First-principles data

compound & space group & case & method & remark & result \\
\hline
NaTa$_{3}$O$_{8}$ & No. 72 & carriers: electrons & HSE06 with spin-orbit coupling where it matters, at 300 K & - & electron density-of-states effective mass (HSE06) 1.43 m_0 \\
rutile GeO$_{2}$ & - & - & HSE06 with spin-orbit coupling where it matters, at 300 K & - & electron density-of-states effective mass (HSE06) 0.28 m_0 \\
Zn$_{5}$In$_{2}$Te$_{8}$ & No. 119 & carriers: electrons & HSE06 with spin-orbit coupling where it matters, at 300 K & - & electron density-of-states effective mass (HSE06) 0.21 m_0 \\
La3Ga5SnO14 & P321 & - & HSE06 with spin-orbit coupling where it matters, at 300 K & - & electron density-of-states effective mass (HSE06) 0.41 m_0 \\
Sr$_{2}$(O$_{2}$)F$_{2}$ & No. 12 & - & HSE06 with spin-orbit coupling where it matters, at 300 K & - & electron density-of-states effective mass (HSE06) 1.99 m_0 \\
ZrTaN$_{3}$ & No. 62 & carriers: electrons & HSE06 with spin-orbit coupling where it matters, at 300 K & - & electron density-of-states effective mass (HSE06) 1.02 m_0 \\
scheelite-type SrMoO$_{4}$ & No. 88 & - & HSE06 with spin-orbit coupling where it matters, at 300 K & - & electron density-of-states effective mass (HSE06) 2.73 m_0 \\
MgZrO$_{3}$ & No. 148 & - & HSE06 with spin-orbit coupling where it matters, at 300 K & - & electron density-of-states effective mass (HSE06) 13.04 m_0 \\
In$_{3}$AsTe$_{3}$ & No. 8 & carriers: both & HSE06 with spin-orbit coupling where it matters, at 300 K & - & electron density-of-states effective mass (HSE06) 0.09 m_0; hole density-of-states effective mass (HSE06) 0.48 m_0 \\
scheelite LuVO$_{4}$ & - & - & HSE06 with spin-orbit coupling where it matters, at 300 K & - & electron density-of-states effective mass (HSE06) 2.57 m_0 \\
ZnGa2GeN4 & I-42m & - & HSE06 with spin-orbit coupling where it matters, at 300 K & - & electron density-of-states effective mass (HSE06) 0.20 m_0 \\
Ga$_{2}$AlN$_{3}$ & No. 44 & - & HSE06 with spin-orbit coupling where it matters, at 300 K & - & electron density-of-states effective mass (HSE06) 0.24 m_0 \\
Mg2GeSiN4 & Pc & - & HSE06 with spin-orbit coupling where it matters, at 300 K & - & electron density-of-states effective mass (HSE06) 0.31 m_0 \\
InGaN2 & I-42d & - & HSE06 with spin-orbit coupling where it matters, at 300 K & - & electron density-of-states effective mass (HSE06) 0.13 m_0 \\
In$_{2}$MoO$_{6}$ & No. 136 & - & HSE06 with spin-orbit coupling where it matters, at 300 K & - & electron density-of-states effective mass (HSE06) 0.71 m_0 \\
Ba$_{2}$SrIn$_{2}$O$_{6}$ & No. 139 & - & HSE06 with spin-orbit coupling where it matters, at 300 K & - & electron density-of-states effective mass (HSE06) 0.38 m_0 \\
TlAsO$_{3}$ & No. 148 & - & HSE06 with spin-orbit coupling where it matters, at 300 K & - & electron density-of-states effective mass (HSE06) 2.49 m_0 \\
wurtzite-derived Mg$_{2}$SbN$_{3}$ & No. 36 & - & HSE06 with spin-orbit coupling where it matters, at 300 K & - & electron density-of-states effective mass (HSE06) 0.25 m_0 \\
LaY$_{3}$Sc$_{4}$O$_{12}$ & No. 6 & - & HSE06 with spin-orbit coupling where it matters, at 300 K & - & electron density-of-states effective mass (HSE06) 3.68 m_0 \\
CuPt-ordered InGaP2 & R3m & carriers: electrons & HSE06 with spin-orbit coupling where it matters, at 300 K & - & electron density-of-states effective mass (HSE06) 0.12 m_0 \\
trirutile MgSb$_{2}$O$_{6}$ & - & - & HSE06 with spin-orbit coupling where it matters, at 300 K & - & electron density-of-states effective mass (HSE06) 0.31 m_0 \\
LaYO$_{3}$ & No. 73 & - & HSE06 with spin-orbit coupling where it matters, at 300 K & - & electron density-of-states effective mass (HSE06) 0.56 m_0 \\
Sr$_{2}$CaWO$_{6}$ & No. 14 & - & HSE06 with spin-orbit coupling where it matters, at 300 K & - & electron density-of-states effective mass (HSE06) 1.21 m_0 \\
La$_{4}$AgO$_{7}$ & No. 2 & carriers: electrons & HSE06 with spin-orbit coupling where it matters, at 300 K & without spin-orbit coupling & electron density-of-states effective mass (HSE06) 6.93 m_0 \\
wurtzite-derived Mg$_{2}$PN$_{3}$ & - & - & HSE06 with spin-orbit coupling where it matters, at 300 K & - & electron density-of-states effective mass (HSE06) 0.40 m_0 \\
Sr$_{3}$AlSbO$_{7}$ & No. 107 & - & HSE06 with spin-orbit coupling where it matters, at 300 K & - & electron density-of-states effective mass (HSE06) 0.58 m_0 \\
Zr$_{4}$Sb$_{2}$O$_{11}$ & No. 15 & - & HSE06 with spin-orbit coupling where it matters, at 300 K & - & electron density-of-states effective mass (HSE06) 1.02 m_0 \\
La$_{2}$Zr$_{2}$O$_{7}$ pyrochlore & - & - & HSE06 with spin-orbit coupling where it matters, at 300 K & - & electron density-of-states effective mass (HSE06) 0.91 m_0 \\
ZnBeGe$_{2}$N$_{4}$ & No. 7 & - & HSE06 with spin-orbit coupling where it matters, at 300 K & - & electron density-of-states effective mass (HSE06) 0.28 m_0 \\
BiNbO4 & Pnna & - & HSE06 with spin-orbit coupling where it matters, at 300 K & - & electron density-of-states effective mass (HSE06) 2.28 m_0 \\
SrZrO$_{3}$ & No. 63 & - & HSE06 with spin-orbit coupling where it matters, at 300 K & - & electron density-of-states effective mass (HSE06) 0.80 m_0 \\
cubic SrSnO3 & Pm-3m & - & HSE06 with spin-orbit coupling where it matters, at 300 K & - & electron density-of-states effective mass (HSE06) 0.23 m_0 \\